compound	method	remark	0 K bond dissociation energy [eV]
splitting of a free ReO$_2$(OH) molecule into neutral ReO(OH) and O fragments	PBE0-D3(BJ)//ωB97X-D3(BJ)	not checked against measurements	6.82
Mo(CO)(PH$_3$) → Mo(CO) + PH$_3$ (gas phase)	PBE0-D3(BJ)//ωB97X-D3(BJ)	not checked against measurements; a ground state's spin is unsure; the neutral has a lower form	1.15